Q: What does r2SCAN give for a neutral O interstitial in wurtzite BeO (space group P63mc) (36-atom cell, Be-rich) (remark: doubtful: it includes the strain energy of another functional's geometry)?
A: The defect formation enthalpy ΔHf is 9.99 eV.

Q: What does PBE give for a neutral In vacancy in InCl (space group Cmcm) (24-atom cell, In-rich) (remark: doubtful: it includes the strain energy of another functional's geometry)?
A: The defect formation enthalpy ΔHf is 0.62 eV.

Task: estimate the SevenNet-0 (machine-learned potential) result for a neutral scandium-on-copper antisite in trigonal GaCu2ScO4 (space group P-3m1, trigonal) (32-atom cell, from the pure elements).
Answer: defect formation enthalpy ΔHf -2.60 eV

Q: What does r2SCAN give for a neutral mercury-site vacancy in rhombohedral HgPbS2 (space group R3m, rhombohedral) (28-atom cell, from the pure elements)?
A: The defect formation enthalpy ΔHf is 2.21 eV.

Q: What does r2SCAN give for a neutral C vacancy (next to 4 Nb and 2 Ti) in TiNbC2 (space group P4/mmm) (32-atom cell, from the pure elements)?
A: The defect formation enthalpy ΔHf is 0.67 eV.

Task: estimate the SevenNet-l3i5 (machine-learned potential) result for a neutral O vacancy (site 1 of 3) in Ba3Zr2O7 (space group I4/mmm) (24-atom cell, from the pure elements).
Answer: defect formation enthalpy ΔHf 6.45 eV

Q: What does PBE give for a neutral nitrogen-site vacancy (next to 4 Sc and 2 Y) in orthorhombic InSc4Y3N8 (space group Pmmm, orthorhombic) (32-atom cell, from the pure elements) (remark: doubtful: it includes the strain energy of another functional's geometry)?
A: The defect formation enthalpy ΔHf is 3.76 eV.

Q: What does PET-OMat-S (machine-learned potential) give for the neutral gallium self-interstitial in tetragonal Ga4InN5 (space group I-4, tetragonal) (30-atom cell, from the pure elements)?
A: The defect formation enthalpy ΔHf is 6.33 eV.

Q: What does PBE give for the neutral nitrogen self-interstitial in 2H-aluminum nitride (36-atom cell, N-rich) (remark: doubtful)?
A: The defect formation enthalpy ΔHf is 4.83 eV.

Task: estimate the PBEsol result for a neutral beryllium-site vacancy (site 5 of 5) in monoclinic ZnBe5O6 (space group Cm, monoclinic) (36-atom cell, from the pure elements) (remark: doubtful: it includes the strain energy of another functional's geometry).
Answer: defect formation enthalpy ΔHf 8.43 eV

Task: estimate the LDA result for a neutral aluminum-on-indium antisite (6-fold site) in monoclinic AlGaIn2O6 (space group Cm, monoclinic) (30-atom cell, from the pure elements) (remark: doubtful: it includes the strain energy of another functional's geometry).
Answer: defect formation enthalpy ΔHf -3.09 eV

Task: estimate the vdW-DF-cx result for a neutral interstitial nitrogen atom in tetragonal ditungsten boride (space group I4/mcm, tetragonal) (24-atom cell, W-rich) (remark: doubtful: it includes the strain energy of another functional's geometry).
Answer: defect formation enthalpy ΔHf 1.95 eV

Task: estimate the PET-OMat-S (machine-learned potential) result for a neutral Mg vacancy (site 1 of 2) in Mg2GeSiN4 (space group P21) (32-atom cell, from the pure elements).
Answer: defect formation enthalpy ΔHf 5.97 eV

Q: What does PBE give for a neutral Zr-on-Pb antisite (5-fold site) in Pb3ZrTi2O9 (space group Cm) (30-atom cell, from the pure elements) (remark: doubtful: it includes the strain energy of another functional's geometry)?
A: The defect formation enthalpy ΔHf is -2.20 eV.

Task: estimate the MACE-MPA-0 (machine-learned potential) result for a neutral selenium-on-mercury antisite in orthorhombic Be3HgCdSe5 (space group Imm2, orthorhombic) (50-atom cell, from the pure elements).
Answer: defect formation enthalpy ΔHf 1.27 eV

Task: estimate the r2SCAN+rVV10 result for a neutral selenium-site vacancy (next to 1 Mo and 2 W) in orthorhombic MoWSe4 (space group Pmma, orthorhombic) (24-atom cell, from the pure elements) (remark: doubtful: it includes the strain energy of another functional's geometry).
Answer: defect formation enthalpy ΔHf 3.57 eV